DFT results

Calculations on ScInAsCl [R3m, No. 160] (on the lattice of InGaAsCl) with r2SCAN meta-GGA yield an effective mass of electrons of 0.51 m₀.